Simulation summary

| Compound | System | Theory | Remark | per-cell infrared absorption intensity for light polarized normal to the surface [km/mol] |
|---|---|---|---|---|
| α-cristobalite SiO2(101) surface with 4.9 single silanol groups per nm² | band of the Si-O stretch of OH bonded to In and Si (one mode per cell) at the reacting site after the step In-O-H* + HfCl4 → In-O-HfCl3* + HCl (earlier: InMe3 binds at O-H and loses Me as CH4, then H2O replaces the grafted group's Me with OH, releasing CH4 (twice)), lateral cell size 1.6 nm² | DFT-PBEsol | not checked against measurements; another conformer than in r2SCAN+rVV10; the product may have lower forms | 91 |